Formula; Symmetry; System; Theory; Remark; Result; measured
Mg4CuZn; I422, tetragonal; (100) surface, t_film = 6.5 Å; r2SCAN+D3(BJ); -; calculated band gap 0.00 eV; -
Ba2LaRuO6; P-1, triclinic; Co incorporated on the Ru sublattice (CoRu), on 1 of 4 sublattice sites; r²SCAN; not the ground state; "lattice constant a 5.995 Å; lattice constant b 6.008 Å; lattice constant c 6.012 Å; mean distance from the doped site to its 6 nearest neighbours 1.885 Å; change in volume per atom -1.436 %"; -
Al6P2As3Sb; P3m1, trigonal; neutral P on the As site (PAs) (site 3 of 3), 48-site supercell; MS0; -; "calculated widest gap near the Fermi level 0.956 eV; calculated gap between filled and empty levels 0.956 eV"; -
L12 MnPd3; Pm-3m, cubic; (111) surface, t_film = 8.9 Å; PBEsol; -; largest spin moment on one atom 4.114 μB; -
ScNbO4; C2/m, monoclinic; (110) surface, t_film = 7.4 Å; HSE06; -; electron affinity 2.71 eV; -
Ba6AgN; R-3, rhombohedral; neutral Ag-site vacancy (VAg), 32-site supercell; HSE06; -; density of states within about 0.4 eV of the Fermi level 0.945 states/eV per atom; -
PtPdTe3Se; -; sheet; r²SCAN; doubtful; work function 5.29 eV; -
Ba2Au3Ga4Ge; C222; Si substituting for Ga (site 2 of 3), 1 in 12; HSE06; -; density of states within about 0.4 eV of the Fermi level 0.402 states/eV per atom; -
V3Mo3B4; C2; Nb substituting for V (6-fold site), 1 in 9; r²SCAN; -; density of states within about 0.4 eV of the Fermi level 0.418 states/eV per atom; -
MgCoCuO3; Pmn21; -; PBEsol; -; calculated band gap 0.00 eV; -
CsRbAu2; Amm2, orthorhombic; (110) surface, t_film = 12.1 Å; r²SCAN; -; calculated band gap 0.87 eV; -
ZrTiSi; I4/mmm, tetragonal; (001) surface, t_film = 14.7 Å; r2SCAN+SOC; -; density of states within about 0.2 eV of the Fermi level 1.029 states/eV per atom; -
Sn3Te; P4/mmm, tetragonal; Sb incorporated on the Sn sublattice (SbSn) (next to 4 Sn and 2 Te), on 1 of 24 sublattice sites; PBEsol; -; density of states within about 0.4 eV of the Fermi level 0.452 states/eV per atom; -
In4S3Se3; C2; -; PET-MAD-S 1.6 (machine-learned potential); -; bulk modulus 71 GPa; -
Ti3MoPt; Cmcm, orthorhombic; -; r2SCAN+SOC; doubtful: it includes the strain energy of another functional's geometry; formation energy -0.58 eV/atom; -
In3Ga2N5; Cm, monoclinic; Si incorporated on the N sublattice (SiN) (site 2 of 5), on 1 of 15 sublattice sites; LDA; doubtful: the moment doesn't fit the electron count, so bands are partly filled on this k-mesh; "net spin moment of the cell 0.687 μB; largest spin moment on one atom 0.217 μB"; -
MgMnAu14; P4/mmm, tetragonal; neutral Mg on the Au site (MgAu) (site 2 of 5), 32-site supercell; PBEsol+DMFT; -; "largest lasting moment of a d shell in the paramagnet 3.919 μB; largest instantaneous moment of a d shell 3.992 μB"; -
La4Cu4O4SSe3; P4mm; -; HSE06; -; "calculated widest gap near the Fermi level 2.730 eV; calculated gap between filled and empty levels 2.730 eV"; -
TiSiNbGe3; C2, monoclinic; (100) surface, t_film = 8.6 Å; rev-vdW-DF2; doubtful: it includes the strain energy of another functional's geometry; surface energy 1.61 J/m2; -
W2STe3; Pmn21; Cl substituting for S, 1 in 4; SCAN; doubtful: it includes the strain energy of another functional's geometry; substitution energy 1.49 eV; -
PuAl4; Imma; (100) surface, 4.4 Å film; PBEsol; not the ground state; "mean distance to the nearest neighbour 2.800 Å; distance between the film's outermost nuclei 2.428 Å; shortest distance between two atoms 2.743 Å"; -
Hf5ZrC4N2; P3m1; Cl substituting for C (site 1 of 4), 1 in 16; LDA; doubtful: it includes the strain energy of another functional's geometry; substitution energy 2.23 eV; -
LiGaS2; Cm, monoclinic; -; PBEsol; -; "density 3.277 g/cm³; mean distance to the nearest neighbour 2.416 Å; mean distance from Ga to its 6 nearest neighbours 2.472 Å"; LiGaS2 (Pna21): density 2.94 g/cm³ (calculated X-ray density)
YScHf2P4; P2/m, monoclinic; As incorporated on the P sublattice (AsP) (next to 3 Hf, 1 Sc and 2 Y), on 1 of 16 sublattice sites; HSE06; -; density of states within about 0.4 eV of the Fermi level 0.278 states/eV per atom; -
Hf2SnSe6; P-31m; sheet, 4 layers; TASK; -; electron affinity 5.39 eV; -
Mg9CdAu6; P-6, hexagonal; close dopant pair; OFR2; -; density of states within about 0.4 eV of the Fermi level 0.327 states/eV per atom; -
orthorhombic LaTaO4; -; Y incorporated on the Ta sublattice (YTa), on 1 of 4 sublattice sites; HISS; -; "calculated widest gap near the Fermi level 5.945 eV; calculated gap between filled and empty levels 5.945 eV"; -
Ti2TaNb3; P-1, triclinic; (100) surface, t_film = 10.4 Å; r2SCAN+D3(BJ)-ATM; -; calculated band gap 0.00 eV; -
CaCl2; P4_2/mnm, tetragonal; Y incorporated on the Ca sublattice (YCa), on 1 of 8 sublattice sites; PBEsol; -; "net spin moment of the cell 1 μB; largest spin moment on one atom 0.402 μB"; -
SrAg2InGa; Imm2, orthorhombic; (010) surface, t_film = 6.7 Å; vdW-DF-C09; doubtful: it includes the strain energy of another functional's geometry; surface energy 1.06 J/m2; -
Pd; -; substitutional Re dopant (RePd), with 12.5% rhenium; PBEsol+SOC; doubtful; net spin moment of the cell 0.450 μB; -
wurtzite LiBr; P63mc; (10-10) surface, 7.2 Å film; LDA; -; ionization energy 7.55 eV; -